Simulation summary

Crystal  Space group  System  Method  Result
InGa₄As₂Sb₃  R3m, #160  -0.75% uniaxial strain along [0001]  r2SCAN+SOC  DOS near E_F (about ±0.2 eV) 0.017 states/eV per atom
Ca₂AgIn  P4/mmm, #123  -  HSEsol  DOS near E_F (about ±0.2 eV) 0.595 states/eV per atom
BaCuAs₂  Cmcm, #63  -  r2SCAN meta-GGA  DOS near E_F (about ±0.2 eV) 0.308 states/eV per atom
NbMo5  Cmmm  -  DFT (PBEsol)  DOS near E_F (about ±0.2 eV) 0.531 states/eV per atom; isotropic shear modulus μ (Hill approximation) 118.2 GPa; modulus of elasticity (Hill average) 308.4 GPa; polycrystalline Poisson's ratio ν (Hill average) 0.305; polycrystalline P-wave velocity 6.448 km s⁻¹; S-wave velocity of the polycrystalline material 3.415 km s⁻¹
ordered CdSe₀.₅Te₀.₅  Pmmn, #59  -  r2SCAN meta-GGA  DOS near E_F (about ±0.2 eV) 0.053 states/eV per atom
CmCo2  Fd-3m  on the lattice of CmPt2  PBEsol+SOC  DOS near E_F (about ±0.2 eV) 1.558 states/eV per atom; largest atomic spin magnetic moment 6.193 μ_B; maximum absolute site-resolved orbital moment m_orb 0.154 μ_B
SrPd₂GeP  I4mm, #107  -  BEEF-vdW  DOS near E_F (about ±0.2 eV) 0.446 states/eV per atom
InGa₂NAs₂  Imm2, #44  -  DFT-LDA  DOS near E_F (about ±0.2 eV) 0.086 states/eV per atom
Ni₂AuCd  P4/mmm, #123  +1% uniaxial strain along [100]  BEEF-vdW  DOS near E_F (about ±0.2 eV) 0.865 states/eV per atom; average electron speed at the Fermi level 3.015 10⁵ m/s; strain energy per atom 0.077 meV per atom; uniaxial stress σ (positive in tension) 0.524 GPa
omega-phase columbium  -  +3% uniaxial strain along [1-100]  r2SCAN meta-GGA  DOS near E_F (about ±0.2 eV) 0.962 states/eV per atom; average electron speed at the Fermi level 4.650 10⁵ m/s; strain energy per atom 9.317 meV per atom; uniaxial stress σ (positive in tension) 5.178 GPa
Co₂NiCdN  P4/mmm, #123  -  DFT (PBEsol)  DOS near E_F (about ±0.2 eV) 1.009 states/eV per atom; spin polarization around the Fermi energy -36.90 %; isotropic shear modulus μ (Hill approximation) 87.95 GPa; modulus of elasticity (Hill average) 231.0 GPa; C11 336.6 GPa; C12 118.1 GPa
CaAuZn₂  R3m, #160  -  mBEEF  DOS near E_F (about ±0.2 eV) 0.445 states/eV per atom; average electron speed at the Fermi level 7.254 10⁵ m/s
Sc₂HfRu₂  P3̄m1, #164  -  HSE06 hybrid DFT  DOS near E_F (about ±0.2 eV) 0.507 states/eV per atom; isotropic shear modulus μ (Hill approximation) 35.02 GPa; modulus of elasticity (Hill average) 95.93 GPa; C11 184.6 GPa; C12 98.38 GPa; C13 105.9 GPa
CaIn₃Zn  I4mm, #107  -  r2SCAN meta-GGA  DOS near E_F (about ±0.2 eV) 0.206 states/eV per atom; Drude ħω_p (rms average over x, y and z) 4.895 eV; Drude plasma frequency for light polarized in the basal plane 5.671 eV; c-axis unscreened plasma energy 2.748 eV; direction-averaged ρλ 22.77 10⁻¹⁶ Ω m²; basal-plane ρλ 17.29 10⁻¹⁶ Ω m²
ScYPt₂  Amm2, #38  -  r2SCAN+rVV10  DOS near E_F (about ±0.2 eV) 0.695 states/eV per atom; average electron speed at the Fermi level 4.326 10⁵ m/s
Hf₄AuZnN₂  P6̄m2, #187  -  r2SCAN+SOC  DOS near E_F (about ±0.2 eV) 0.382 states/eV per atom
In₃BN₄  P4̄3m, #215  at 9 GPa  DFT-LDA  DOS near E_F (about ±0.2 eV) 0.024 states/eV per atom
Co3CuAl2  P4mm  -  PBEsol+SOC  DOS near E_F (about ±0.2 eV) 0.719 states/eV per atom; largest atomic spin magnetic moment 1.347 μ_B; maximum absolute site-resolved orbital moment m_orb 0.048 μ_B
LaRhAs  I41md  -1.5% biaxial strain in the (001) plane  SOGGA  DOS near E_F (about ±0.2 eV) 0.530 states/eV per atom; strain energy per atom 3.325 meV per atom; average in-plane stress (σ_xx + σ_yy)/2 (tensile > 0) -1.642 GPa
CaRhCoP₂  I4̄m2, #119  +3% shear strain between [110] and [001]  r2SCAN meta-GGA  DOS near E_F (about ±0.2 eV) 0.448 states/eV per atom; spin polarization around the Fermi energy 24.83 %; largest atomic spin magnetic moment 1.107 μ_B; strain energy per atom 3.652 meV per atom; shear stress component 2.619 GPa
Ag₃Cu  Pmm2, #25  -  DFT (PBEsol)  DOS near E_F (about ±0.2 eV) 0.304 states/eV per atom; average electron speed at the Fermi level 11.24 10⁵ m/s; isotropic shear modulus μ (Hill approximation) 34.49 GPa; modulus of elasticity (Hill average) 94.83 GPa; Drude ħω_p (rms average over x, y and z) 8.667 eV; direction-averaged ρλ 8.125 10⁻¹⁶ Ω m²
ordered Si₀.₅Ge₀.₅  R3, #146  at 5 GPa  r2SCAN meta-GGA  DOS near E_F (about ±0.2 eV) 0.091 states/eV per atom
Ti₂NbRhAl₄  Pmmm, #47  -  DFT (PBEsol)  DOS near E_F (about ±0.2 eV) 0.684 states/eV per atom; isotropic shear modulus μ (Hill approximation) 63.67 GPa; modulus of elasticity (Hill average) 166.8 GPa; polycrystalline Poisson's ratio ν (Hill average) 0.310; polycrystalline P-wave velocity 6.521 km s⁻¹; S-wave velocity of the polycrystalline material 3.424 km s⁻¹
Ta2SiGe  Amm2  -  LAK  DOS near E_F (about ±0.2 eV) 0.553 states/eV per atom
Rh₅Pt  P4/mmm, #123  on the lattice of Pd5Pt  DFT (PBEsol)  DOS near E_F (about ±0.2 eV) 1.547 states/eV per atom
SrMgZn2  R-3m  on the lattice of SrMgCu2  DFT (PBEsol)  DOS near E_F (about ±0.2 eV) 0.605 states/eV per atom; average electron speed at the Fermi level 5.271 10⁵ m/s; Drude ħω_p (rms average over x, y and z) 5.393 eV; Drude plasma frequency for light polarized in the basal plane 5.895 eV; c-axis unscreened plasma energy 4.212 eV; direction-averaged ρλ 11.77 10⁻¹⁶ Ω m²
Ta₅Rh₂  I4/mmm, #139  -  HISS  DOS near E_F (about ±0.2 eV) 0.638 states/eV per atom
Nb₂PdSi₂  Immm, #71  +1.5% uniaxial strain along [100], other dimensions held  r2SCAN meta-GGA  DOS near E_F (about ±0.2 eV) 0.305 states/eV per atom; strain energy per atom 3.408 meV per atom; uniaxial stress σ (positive in tension) 4.745 GPa
CoB  Pnma  +3% shear strain between [001] and [010]  DFT (PBEsol)  DOS near E_F (about ±0.2 eV) 0.200 states/eV per atom; strain energy per atom 4.682 meV per atom; shear stress component 6.609 GPa
TiCoSi  P6̄2m, #189  +2.4% uniaxial strain along [11-20]  rSCAN  DOS near E_F (about ±0.2 eV) 0.715 states/eV per atom
4H-Ag  P63/mmc  +2% biaxial strain in the (0001) plane  TPSS  DOS near E_F (about ±0.2 eV) 0.277 states/eV per atom; average electron speed at the Fermi level 13.52 10⁵ m/s
In₂SnPb  I4̄m2, #119  +1% uniaxial strain along [010]  r2SCAN meta-GGA  DOS near E_F (about ±0.2 eV) 0.519 states/eV per atom; strain energy per atom 0.204 meV per atom; uniaxial stress σ (positive in tension) 0.227 GPa